When the Ag-Ni-Sn compound AgNi2Sn (Pmm2) is calculated with MACE-MPA-0 (machine-learned potential), the shear modulus (Hill average) is 32.72 GPa and the Young's modulus (Hill average) is 89.87 GPa.